DFT results

HSE06 gives orthorhombic CdCsCuS2 (space group #67) an atomic volume of 28.1 A^3/atom.
r2SCAN+rVV10 predicts that tetragonal In4LiZr3 (space group #123) has an atomic volume of 20.7 A^3/atom.